Computed values

r2SCAN meta-GGA run on a-In-Ga-O (cation ratio In:Ga = 1:1), O atom (bonded to 1 In and 2 Ga; 2.66 Å from the defect) at an O vacancy (charge 0; the missing O was bonded to 2 In and 2 Ga; nearest metals Ga at 1.3 Å, In at 1.9 Å, In at 2.2 Å, Ga at 2.6 Å and Ga at 3.6 Å) (remark: not checked against measurements; a learned potential made the glass; with the core hole its sign may differ) finished: initial-state O 1s core-level binding energy shift relative to the O average in the defect-free film = -0.15 eV, initial-state ΔBE(O 1s) vs. the same atom without the defect = -0.27 eV